Simulation summary

Q: What does r²SCAN+rVV10 give for rhombohedral SrCaIrSi [R3m]?
A: The ε″ (interband, 3 eV) is 5.6 and the ε″ (interband, 5 eV) is 2.8.